- Ba2HfOS3 (space group Immm): HSE06 bulk elastic modulus 73 GPa